## oxygen vacancy near the a-SiO2/a-InGaZnO4 interface (model 2), distance to interface 1 = 1.7 Å, in a-SiO2, Si coordination number 2
r2SCAN meta-GGA results
remark: one site in one model; a metastable level in HSE06; a nearby site is lower; a lower state of another sort isn't counted; includes a wider rearrangement of the stack; not converged with the cell's size; the same calculation in HSE06 missed its lab check
trap energy ET − EV for the +1/0 transition, with respect to the a-InGaZnO4 valence band: 1.09 eV